We ran MS-B86bl on Pd substituting for Pt (Pd_Pt) in Cu4PtTi (space group F-43m, No. 216) (12.5% Pd) and found that its near-Fermi-level density of states (DOS, window half-width ≈ 0.4 eV) is 0.499 states/eV per atom.

We ran N12 on a neutral La interstitial (La_i) in Ga2Zr2La (space group I4/mmm, No. 139) (25-atom cell) and found that its near-Fermi-level density of states (DOS, window half-width ≈ 0.4 eV) is 0.990 states/eV per atom.

When As substituting for Sb in CsNaCd2Sb2 (space group P-3m1) (1 in 8) is calculated with MN15-L, the near-Fermi-level density of states (DOS, window half-width ≈ 0.4 eV) is 0.085 states/eV per atom.

When V substituting for Ti in δ′-Ti2N (space group I41/amd) (12.5% V) is calculated with HSE06, the near-Fermi-level density of states (DOS, window half-width ≈ 0.4 eV) is 0.348 states/eV per atom.

When Mo substituting for Ta in theta-TaN (space group P-6m2) (1 in 18) is calculated with r2SCAN, the near-Fermi-level density of states (DOS, window half-width ≈ 0.4 eV) is 0.078 states/eV per atom.

When Sb substituting for Ag (Sb_Ag) (6-fold site) in Ag5Se4 (space group I4/m, No. 87) (1 in 15) is calculated with HSE06, the near-Fermi-level density of states (DOS, window half-width ≈ 0.4 eV) is 0.258 states/eV per atom.

We ran HSE06 on Zn2Ag2Ca (space group I4/mmm, No. 139) and found that its near-Fermi-level density of states (DOS, window half-width ≈ 0.4 eV) is 0.367 states/eV per atom.

When Co substituting for Pt (Co_Pt) in Cu3Au-type Pt3Ti (1 in 24) is calculated with v2-sregTM, the near-Fermi-level density of states (DOS, window half-width ≈ 0.4 eV) is 0.602 states/eV per atom.